Calculated properties

CdZn5S4TeSe (space group Cm)
functional: MACE-MPA-0+D3(BJ) (machine-learned potential)
volume: 22.1 Å3/atom

monoclinic AgCu<sub>3</sub>As<sub>4</sub>S<sub>4</sub> (space group Pm, monoclinic), neutral As monovacancy (V<sub>As</sub>) (site 2 of 4), 24-atom cell
functional: BLYP
mean density of states in a window of roughly ±0.4 eV centred on E<sub>F</sub>: 0.224 states/eV per atom

chalcopyrite CuInSe2 (space group I-42d), (110) surface, 8.3 Å film
functional: r2SCAN
conduction band minimum below the vacuum level: 4.37 eV
lab value: CuInSe2 (I-42d): electron affinity 4.58 eV

trigonal TiMoN<sub>2</sub> (space group P-3m1, trigonal), neutral Ti antisite on the Mo site (Ti<sub>Mo</sub>), 36-atom cell
functional: PBEsol
mean density of states in a window of roughly ±0.4 eV centred on E<sub>F</sub>: 0.400 states/eV per atom

cubic CsRbAgInCl<sub>6</sub> (space group F-43m, cubic)
functional: PBE
E<sub>f</sub>: -1.40 eV/atom

β-Sn3N4 (space group P63/m), (0001) surface, 6.9 Å film
functional: r2SCAN
conduction band minimum below the vacuum level: 5.03 eV

TlI (space group Fm-3m), (110) surface, 12.6 Å film
functional: PET-MAD-S 1.6 (machine-learned potential)
γ<sub>surf</sub>: 0.18 J/m2

chalcopyrite AgGaTe<sub>2</sub>
functional: r2SCAN
unit cell dimension a: 6.356 Å
unit cell dimension c: 12.14 Å
lab value: a = 6.32, c = 11.983 Å (chalcopyrite, 301 K, X-ray powder diffraction)